DFT results

Task: estimate the DFT-PBEsol result for a (100) film of V2MoAu (about 9 Å thick (on the ordered crystal's own axes), with Cu for the outermost Au).
Answer: ⟨d$_{NN}$⟩ 2.540 Å, out-of-plane distance between the outermost atoms 7.748 Å and first-neighbor distance from a substitutional site to the film's host atoms 2.521 Å

Task: estimate the r2SCAN+D3(BJ) result for a 2D sheet of rhombohedral Hf$_2$PSe$_2$ [No. 166] (number of layers: 1).
Answer: ⟨d$_{NN}$⟩ 2.632 Å, out-of-plane distance between the outermost atoms 6.191 Å and a-axis lattice constant 3.698 Å

Q: What does DFT (r2SCAN) give for the (110) surface of tetragonal MgSc$_2$Fe [No. 123] (thickness t = 8.8 Å)?
A: The ⟨d$_{NN}$⟩ is 2.699 Å, the vertical distance between the film's topmost and bottommost nuclei is 6.727 Å and the minimum distance between any two atoms is 2.478 Å.

Q: What does hybrid DFT (HSE06) give for the (010) surface of monoclinic KNO$_2$ [No. 14] (thickness t = 4.8 Å)?
A: The ⟨d$_{NN}$⟩ is 1.596 Å, the vertical distance between the film's topmost and bottommost nuclei is 3.166 Å and the minimum distance between any two atoms is 1.235 Å.

Q: What does DFT (r2SCAN) give for the (100) surface of tetragonal Ir$_3$CuZn$_4$ [No. 139] (thickness t = 10.5 Å)?
A: The ⟨d$_{NN}$⟩ is 2.550 Å, the vertical distance between the film's topmost and bottommost nuclei is 8.721 Å and the minimum distance between any two atoms is 2.496 Å.

Q: What does hybrid DFT (HSE06) give for the (100) surface of orthorhombic BiFeO$_3$ (thickness t = 5.5 Å) (remark: not the ground state)?
A: The ⟨d$_{NN}$⟩ is 1.974 Å, the vertical distance between the film's topmost and bottommost nuclei is 4.607 Å and the minimum distance between any two atoms is 1.862 Å.

Task: estimate the HSE06+D3 result for a sheet of Sn4GeS5Se5 [Cm] (1 layer).
Answer: ⟨d$_{NN}$⟩ 2.559 Å, out-of-plane distance between the outermost atoms 3.139 Å, a-axis lattice constant 3.684 Å and unit-cell edge length b 31.88 Å

Q: What does DFT-PBEsol give for the (110) surface of Bi2OSF2 [Pmc21] (10.3 Å film)?
A: The ⟨d$_{NN}$⟩ is 2.308 Å, the vertical distance between the film's topmost and bottommost nuclei is 9.447 Å and the minimum distance between any two atoms is 2.168 Å.

Q: What does DFT (r2SCAN) give for the (010) surface of orthorhombic CaAs$_2$ [No. 62] (thickness t = 5.7 Å)?
A: The ⟨d$_{NN}$⟩ is 2.570 Å, the vertical distance between the film's topmost and bottommost nuclei is 4.131 Å and the minimum distance between any two atoms is 2.359 Å.

Q: What does DFT (r2SCAN) give for the (010) surface of monoclinic NiCu$_4$Al$_2$ [No. 8] (thickness t = 5.4 Å)?
A: The ⟨d$_{NN}$⟩ is 2.450 Å, the vertical distance between the film's topmost and bottommost nuclei is 3.663 Å and the minimum distance between any two atoms is 2.367 Å.

Task: estimate the r2SCAN+D3(BJ) result for a 2D sheet of tetragonal V$_3$Te$_2$ [No. 139] (number of layers: 1).
Answer: ⟨d$_{NN}$⟩ 2.660 Å, out-of-plane distance between the outermost atoms 5.588 Å and a-axis lattice constant 3.274 Å

Task: estimate the DFT (r2SCAN) result for the (10-10) surface of MnAl5 [P-62m] (8.1 Å film).
Answer: ⟨d$_{NN}$⟩ 2.542 Å, vertical distance between the film's topmost and bottommost nuclei 6.607 Å and minimum distance between any two atoms 2.524 Å

Q: What does DFT (r2SCAN) give for the (010) surface of orthorhombic ZrPdGe [No. 62] (thickness t = 7.9 Å)?
A: The ⟨d$_{NN}$⟩ is 2.589 Å, the vertical distance between the film's topmost and bottommost nuclei is 6.302 Å and the minimum distance between any two atoms is 2.467 Å.

Q: What does DFT (r2SCAN) give for the (10$\bar{1}$0) surface of hexagonal La$_2$PtAs$_2$ [No. 194] (thickness t = 3.8 Å)?
A: The ⟨d$_{NN}$⟩ is 2.708 Å, the vertical distance between the film's topmost and bottommost nuclei is 1.968 Å and the minimum distance between any two atoms is 2.449 Å.

Q: What does hybrid DFT (HSE06) give for Cs2I6Th (10-10) [P-3m1] (14.5 Å thin film)?
A: The ⟨d$_{NN}$⟩ is 3.270 Å, the vertical distance between the film's topmost and bottommost nuclei is 12.49 Å and the minimum distance between any two atoms is 3.035 Å.

Task: estimate the DFT (r2SCAN) result for the (110) surface of tetragonal Hf$_3$Co$_2$Cu [No. 123] (thickness t = 8.9 Å).
Answer: ⟨d$_{NN}$⟩ 2.583 Å, vertical distance between the film's topmost and bottommost nuclei 6.787 Å and minimum distance between any two atoms 2.480 Å